Compound	System	Method	Remark	Result
w-aluminum nitride	C(N)-Ca(Al), charge -1, spin 1/2, about C3v symmetry, nucleus: Al with 4 N at 1.87 to 1.89 Å, 4.16 Å from the atom with the most spin, mean of 6 alike	PBEsol on HSE06 geometries	the sign means little, as η is near 1	²⁷Al quadrupolar coupling constant 1.39 MHz
alpha-alumina	point defect Li(Al), charge -1, spin 1/2, about C1 symmetry, nucleus: Al with 6 O at 1.86 to 2.01 Å, 2.01 Å from the atom with the most spin	hybrid DFT (HSE06)	-	²⁷Al quadrupolar coupling constant 4.13 MHz; nuclear quadrupole coupling asymmetry η 0.59; spin density integrated over the atom's Voronoi cell -0.006 electrons; net s-electron spin within the atom's projector augmented-wave sphere -0.001 electrons; p-orbital spin population in the atom's PAW sphere -0.003 electrons; d-orbital spin population in the atom's PAW sphere -0.002 electrons